Computed values

Within r2SCAN+rVV10, an atomically thin sheet of WMoSeTe3 [No. 6] (1-layer slab) (remark: doubtful) is found to have an ionisation energy of 5.18 eV.
A substitutional Zn impurity at the Cu site (site 2 of 2) in Cu4In3AlO8 (copper indium aluminum oxide) [No. 10] (Zn doping level: 12.5%) was studied in PBEsol+D3, where its calculated HOMO-LUMO gap equals 0.000 eV.
Within PBE+rVV10L, neutral O in an interstitial position in TiN (titanium nitride) (32-atom supercell, Ti-rich conditions) (remark: doubtful: it includes the strain energy of another functional's geometry) is found to have an E_f of 2.95 eV.
Within PBEsol, a substitutional F impurity at the O site (site 3 of 3) in ordered Mg0.8Zn0.2O [No. 166] (1 of 20 replaced) is found to have a lattice parameter a of 3.001 angstrom, a unit-cell edge length c of 36.95 angstrom, an average distance from the impurity site to the 6 nearest atoms of 2.237 angstrom and a lattice volume change on a per-atom basis of 2.013 %.
Within HSE06@PBE, the (001) surface plane of rutile GeO2 (7.3 Å thick film) is found to have an ionisation energy of 8.48 eV.
A substitutional Mg impurity at the Al site in LiAlS2 (lithium aluminum sulfide) [No. 160] (1 of 7 replaced) was studied in PBEsol (remark: doubtful: the moment doesn't fit the electron count, so bands are partly filled on this k-mesh), where its M_tot per cell equals 0.563 μ_B and its largest atomic spin magnetic moment equals 0.116 μ_B.
Within PBEsol+D3, a neutral Te vacancy (6-fold site) in a sheet of Sb4S3SeTe2 (20-atom simulation cell) (remark: doubtful) is found to have a WF of 4.54 eV.
Within r²SCAN, a substitutional Cl impurity at the Se site (next to 1 Pt and 2 Zr) in a sheet of ZrPtS2Se2 (Cl doping level: 25%) is found to have a thickness between the outermost atoms of 3.517 angstrom, an average distance from the impurity site to the 3 nearest atoms of 2.849 angstrom and a relative variation of the area per atom of -2.447 %.
Within PBEsol, the (110) surface plane of MnFeNi intermetallic [No. 107] (5.2 Å thick film) is found to have a near-Fermi-level density of states (DOS, window half-width ≈ 0.2 eV) of 1.175 states/eV per atom, a near-EF spin polarization of -31.84 % and a largest atomic spin magnetic moment of 3.703 μ_B.
Within PBE, the (11-20) surface plane of alpha-Bi (13.7 Å thick film) is found to have a surface energy σ of 0.37 J/m^2. As measured, Bi (phase not stated) has a mean surface energy of 0.55 J/m² (523 K, approximate value).
BaSrTiZrO6 [Pmmm] was studied in MACE-MPA-0 (machine-learned potential), where its Voigt–Reuss–Hill shear modulus equals 89.08 GPa, its Young's modulus (Voigt–Reuss–Hill average) equals 224.8 GPa and its highest Gamma-point phonon wavenumber of the calculated cell equals 744.1 cm⁻¹.
A (10-10) film of AuCuSn2 (about 8 Å thick, with Ag for the outermost Sn) was studied in PBE+D3, where its near-Fermi-level density of states (DOS, window half-width ≈ 0.2 eV) equals 0.361 states/eV per atom.
The (11-20) surface plane of ordered In0.25Ga0.75Sb [No. 160] (6.7 Å thick film) was studied in PET-MAD-S 1.6 (machine-learned potential), where its surface energy σ equals 0.53 J/m^2.
The (001) surface plane of Be3Cu intermetallic [No. 12] (19.3 Å thick film) was studied in PBEsol (remark: doubtful: it includes the strain energy of another functional's geometry), where its surface energy σ equals 2.33 J/m^2.
Within r²SCAN, the (110) surface plane of zinc-blende SnC [No. 216] (d_slab = 7.1 Å, hydrogen termination) is found to have a calculated VBM–CBM gap of 2.41 eV.
Within LDA, the (100) surface plane of R-Nb2O5 (6.4 Å thick film) (remark: doubtful: it includes the strain energy of another functional's geometry) is found to have a surface energy σ of 0.97 J/m^2.